First-principles data

With r²SCAN, we obtain for trigonal AgCdMgSe4Tl in No. 156 an atomic volume of 27.3 Å³/atom.
With r²SCAN, we obtain for tetragonal Sb2Ta5W in No. 123 an atomic volume of 18.4 Å³/atom.
With r²SCAN, we obtain for orthorhombic SiTa3 in No. 62 an atomic volume of 16.9 Å³/atom.
With r2SCAN+rVV10, we obtain for CoCuZn2Sb2 in I-42d an atomic volume of 17.2 Å³/atom.
Calculations on monoclinic CsSb2SnTa3 in No. 12 with r2SCAN+rVV10 yield an atomic volume of 26.6 Å³/atom.
Calculations on trigonal HgMnO6W in No. 149 with r2SCAN+U yield an atomic volume of 12.2 Å³/atom.
With rev-vdW-DF2, we obtain for Ti3HCl5 in Cm an atomic volume of 18.1 Å³/atom.
With r2SCAN+rVV10, we obtain for CdZnTeSe in R3m an atomic volume of 28.2 Å³/atom.